DFT results

1. Mn2SiTeO7 [Cm]: DFT-PBEsol formation energy -1.74 eV per atom
2. NaGaS2 [P-6m2]: PBE+D3(BJ) formation energy -0.29 eV per atom
3. MgSn2ZnO4 [P4mm]: PBE+D3(BJ) formation energy -1.48 eV per atom
4. CoPtAl2 [P4/mmm]: DFT (r2SCAN) (remark: doubtful: it includes the strain energy of another functional's geometry) formation energy -0.79 eV per atom
5. Si5C3Ge2 [R3m]: DFT-PBE formation energy 0.27 eV per atom
6. CuGaCr2Se6 [R3]: DFT-PBEsol formation energy -0.36 eV per atom
7. InAl3N4 [P3m1]: DFT (LDA) (remark: doubtful: it includes the strain energy of another functional's geometry) formation energy -1.44 eV per atom
8. Ni2InSn [Fm-3m]: DFT-PBEsol formation energy -0.12 eV per atom